Calculations on MnPt3Zn2 in P4/mmm, tetragonal with r2SCAN meta-GGA yield a d_NN(Pt–Zn) of 2.66 Å and a d_NN(Mn–Pt) of 2.71 Å.

With r2SCAN meta-GGA, we obtain for Sc2TiRh3 in P4/mmm, tetragonal a d_NN(Ti–Rh) of 2.67 Å and a d_NN(Sc–Rh) of 2.76 Å.

With r2SCAN meta-GGA, we obtain for Cu2AuAl in I-4m2, tetragonal a d_NN(Cu–Al) of 2.67 Å and a d_NN(Cu–Au) of 2.67 Å.

With r²SCAN+rVV10, we obtain for Cs2NbCl6 in I4/mmm a d_NN(Nb–Cl) of 2.40 Å and a d_NN(Cs–Cl) of 3.60 Å.

With r2SCAN meta-GGA, we obtain for Na4PbGe2S6 in C2, monoclinic a d_NN(Ge–S) of 2.22 Å, a d_NN(Na–S) of 2.86 Å and a d_NN(Pb–S) of 3.00 Å.

With r2SCAN meta-GGA, we obtain for BiHP4O12 in P-1, triclinic a d_NN(H–O) of 0.99 Å, a d_NN(P–O) of 1.47 Å and a d_NN(Bi–O) of 2.32 Å.

With r2SCAN meta-GGA, we obtain for Ca2RhIrSi2 in Ibam, orthorhombic a d_NN(Ir–Si) of 2.41 Å, a d_NN(Rh–Si) of 2.43 Å and a d_NN(Ca–Rh) of 3.08 Å.

Calculations on Nb3V8Mo in P3m1, trigonal with r2SCAN meta-GGA yield a smallest vanadium–vanadium separation d_min of 2.48 Å, a d_NN(Nb–V) of 2.86 Å and a d_NN(V–Mo) of 2.86 Å.

With r2SCAN meta-GGA, we obtain for Sr2Pt3Zn4Al in P-4m2, tetragonal a d_NN(Pt–Zn) of 2.57 Å, a d_NN(Zn–Al) of 2.61 Å and a d_NN(Sr–Pt) of 3.18 Å.

Calculations on Ru2NbGe in I4/mmm, tetragonal with r2SCAN meta-GGA yield a d_NN(Ru–Ge) of 2.69 Å and a d_NN(Ru–Nb) of 2.69 Å.

With r2SCAN meta-GGA, we obtain for LaCo2C2 in I4/mmm, tetragonal a d_NN(Co–C) of 1.94 Å and a d_NN(La–C) of 2.93 Å.

Calculations on Ag3Au4In in I4/mmm, tetragonal with r2SCAN meta-GGA yield a d_NN(Ag–Au) of 2.89 Å and a d_NN(Au–In) of 2.94 Å.

Calculations on C12H4Br4O2 in P21/c, monoclinic with r²SCAN+rVV10 yield a d_NN(C–H) of 1.08 Å, a d_NN(C–O) of 1.22 Å, a smallest carbon–carbon separation d_min of 1.35 Å and a d_NN(C–Br) of 1.88 Å.

With r2SCAN meta-GGA, we obtain for Y2Fe2CP2 in C2/m a d_NN(Fe–C) of 1.80 Å, a d_NN(Fe–P) of 2.24 Å and a d_NN(Y–C) of 2.54 Å.

Calculations on Rb2Al2P2O in C2/m, monoclinic with r2SCAN meta-GGA yield a d_NN(Al–O) of 1.76 Å, a d_NN(Al–P) of 2.41 Å and a d_NN(Rb–O) of 3.17 Å.

With r²SCAN+rVV10, we obtain for Tl2Se (thallium(I) selenide) in P-3m1, trigonal a d_NN(Tl–Se) of 3.03 Å.

With r2SCAN meta-GGA, we obtain for Y3Ni8Rh in R-3m, rhombohedral a smallest nickel–nickel separation d_min of 2.41 Å, a d_NN(Ni–Rh) of 2.61 Å and a d_NN(Y–Ni) of 2.84 Å.

With r2SCAN meta-GGA, we obtain for HfTiIrCu in F-43m, cubic a d_NN(Hf–Cu) of 2.75 Å, a d_NN(Hf–Ir) of 2.75 Å and a d_NN(Ti–Ir) of 2.75 Å.

Calculations on PdPtZnAl in F-43m, cubic with r2SCAN meta-GGA yield a d_NN(Pd–Zn) of 2.64 Å, a d_NN(Pt–Al) of 2.64 Å and a d_NN(Pt–Zn) of 2.64 Å.

With r2SCAN meta-GGA, we obtain for Sc5CS4 in I4/m, tetragonal a d_NN(Sc–C) of 2.27 Å and a d_NN(Sc–S) of 2.57 Å.

With r²SCAN+rVV10, we obtain for Fr2TeSe8 in P-1, triclinic a smallest selenium–selenium separation d_min of 2.33 Å, a d_NN(Te–Se) of 2.81 Å and a d_NN(Fr–Se) of 3.59 Å.

With r2SCAN meta-GGA, we obtain for VRh3Pt2 in Cmmm, orthorhombic a d_NN(V–Rh) of 2.59 Å, a d_NN(Rh–Pt) of 2.64 Å and a smallest platinum–platinum separation d_min of 2.69 Å.

With r2SCAN meta-GGA, we obtain for Cu4Hf7S16 in R3m, rhombohedral a d_NN(Cu–S) of 2.26 Å and a d_NN(Hf–S) of 2.48 Å.

With r²SCAN+U, we obtain for Ce4Pu3O12 in P-1, triclinic a d_NN(Pu–O) of 2.23 Å and a d_NN(Ce–O) of 2.32 Å.

With r2SCAN meta-GGA, we obtain for Y3RuGa3Sn2 in P-62m, hexagonal a d_NN(Ru–Ga) of 2.68 Å, a d_NN(Y–Ru) of 2.82 Å and a d_NN(Ga–Sn) of 2.93 Å.

Calculations on ScPd6Pt in P4/mmm with r2SCAN meta-GGA yield a smallest palladium–palladium separation d_min of 2.75 Å, a d_NN(Pd–Pt) of 2.76 Å and a d_NN(Sc–Pd) of 2.76 Å.

With r²SCAN+rVV10, we obtain for C13H13NO3S in P21, monoclinic a d_NN(H–N) of 1.02 Å, a d_NN(C–H) of 1.08 Å, a d_NN(C–O) of 1.38 Å, a smallest carbon–carbon separation d_min of 1.39 Å and a d_NN(O–S) of 1.44 Å.

With r²SCAN+rVV10, we obtain for AgIn3As2S2 in P-4m2 a d_NN(In–S) of 2.52 Å, a d_NN(Ag–S) of 2.54 Å and a d_NN(In–As) of 2.61 Å.

With r2SCAN meta-GGA, we obtain for Ba3Yb2MoO9 in P-3m1, trigonal a d_NN(Mo–O) of 1.93 Å, a d_NN(Yb–O) of 2.12 Å and a d_NN(Ba–O) of 2.90 Å.

Calculations on YAu4Ge2 in Cmmm with r2SCAN meta-GGA yield a smallest germanium–germanium separation d_min of 2.41 Å, a d_NN(Au–Ge) of 2.52 Å and a d_NN(Y–Au) of 3.26 Å.

With r²SCAN+rVV10, we obtain for Cu2ScTe3 in P21/m, monoclinic a d_NN(Cu–Te) of 2.58 Å and a d_NN(Sc–Te) of 2.81 Å.

With r2SCAN meta-GGA, we obtain for BaMg9In2 in I41/amd, tetragonal a d_NN(Mg–In) of 3.00 Å and a d_NN(Ba–Mg) of 3.84 Å.